First-principles data

When the reaction O-H* + MoO2Cl2 → O-MoO2Cl* + HCl at a full inhibitor layer of (dimethylamino)trimethylsilane (bound by SiMe3(NMe2) + H* → SiC3H9* + C2H7N; 2.7 per nm²), less one molecule per cell, on a-Al2O3 with a surface OH coverage of 7.2 per nm² (1.11 nm² surface unit cell) is calculated with optB88-vdW//r²SCAN+rVV10 (remark: not checked against measurements; one patch of a glass that a learned potential made; the slab has a lower form), the E_TS − E(separated reactants) is -0.80 eV, the activation barrier relative to the adsorbed state is 0.68 eV, the ΔE, separated reactants → adsorbed products is -1.22 eV and the energy of the separated products relative to the separated reactants is -0.87 eV.

We ran r²SCAN+rVV10 on the reaction Mo(cht)(CO)3 → Mo(cht)(CO)2* + CO (Mo(cht)(CO)3 = tricarbonyl(cycloheptatriene)molybdenum) at a full inhibitor layer of butylphosphonic acid (bound by BuPO3H2 + OH* → PC4H10O3* + H2O; 3.4 per nm²), less one molecule per cell, on amorphous SiO2 with 4.1 OH per nm² (1.45 nm² cell) (remark: not checked against measurements; a spectator ligand has slipped on or left its metal; from a constrained structure, not a true saddle; one patch of a glass that a learned potential made; the slab has a lower form) and found that its E_TS − E(separated reactants) is 1.53 eV, its activation barrier relative to the adsorbed state is 2.17 eV and its ΔE_TS = E_TS(with inhibitor) − E_TS(without inhibitor), best site on each surface is 0.85 eV.

We ran optB88-vdW//r²SCAN+rVV10 on the reaction N-H* + HfCp2Me2 → N-Hf(C5H5)2Me* + CH4 (HfCp2Me2 = bis(cyclopentadienyl)dimethylhafnium) at a full inhibitor layer of butanal (bound by butanal → C4H8O*; 0.9 per nm²) on amorphous Si3N4 with 4.3 NH2 and 4.3 NH per nm² (1.16 nm² cell) (remark: not checked against measurements; its edge-sharing tetrahedra may be unusually reactive; one patch of a glass that a learned potential made; the slab has a lower form) and found that its E_TS − E(separated reactants) is -0.16 eV, its activation barrier relative to the adsorbed state is 0.94 eV, its ΔE_TS = E_TS(with inhibitor) − E_TS(without inhibitor), best site on each surface is -0.12 eV, its ΔE, separated reactants → adsorbed products is -2.08 eV and its energy of the separated products relative to the separated reactants is -1.88 eV.

We ran r²SCAN+rVV10 on the reaction AlCl3 → AlCl2* + Cl* at a full inhibitor layer of aniline (bound by aniline → C6H6N* + ½ H2; 2.0 per nm²) on clean W(110) (1.48 nm² surface unit cell) (remark: not checked against measurements) and found that its E_TS − E(separated reactants) is -2.45 eV, its activation barrier relative to the adsorbed state is 0.33 eV and its ΔE, separated reactants → adsorbed products is -2.89 eV.

When the reaction Ta(NMe2)5 → C10H29N5Ta* + H* (by C-H scission; Ta(NMe2)5 = pentakis(dimethylamido)tantalum) at a full inhibitor layer of (dimethylamino)trimethylsilane (bound by SiMe3(NMe2) → SiC5H14N* + ½ H2; 1.9 per nm²) on clean Ru(0001) (1.57 nm² surface unit cell) is calculated with optB88-vdW//r²SCAN+rVV10 (remark: not checked against measurements; an unconfirmed saddle; the inhibitors move aside, over an unknown barrier), the E_TS − E(separated reactants) is 0.03 eV, the activation barrier relative to the adsorbed state is 0.85 eV and the ΔE_TS = E_TS(with inhibitor) − E_TS(without inhibitor), best site on each surface is 1.34 eV.

When the reaction O-H* + HfCp(NMe2)3 → O-Hf(C5H5)(NMe2)2* + HNMe2 (HfCp(NMe2)3 = (cyclopentadienyl)tris(dimethylamido)hafnium) at a full inhibitor layer of ethanol (bound by EtOH + OH* → C2H5O* + H2O; 5.9 per nm²) on amorphous HfO2 with 6.7 OH per nm² (1.19 nm² cell) is calculated with r²SCAN+rVV10 (remark: not checked against measurements; a surface atom is drawn up, over an unknown barrier; an unconfirmed saddle; one patch of a glass that a learned potential made), the E_TS − E(separated reactants) is 1.66 eV, the activation barrier relative to the adsorbed state is 2.44 eV and the ΔE_TS = E_TS(with inhibitor) − E_TS(without inhibitor), best site on each surface is 3.39 eV.

When the reaction O-H* + MoOF4 → O-MoF4(OH)* on TiN(111) covered by a complete O layer continuing the N sublattice, with H on one third of the O atoms (0.93 nm² surface unit cell) is calculated with r²SCAN+rVV10 (remark: this method missed its lab check on barriers), the E_TS − E(separated reactants) is -1.36 eV.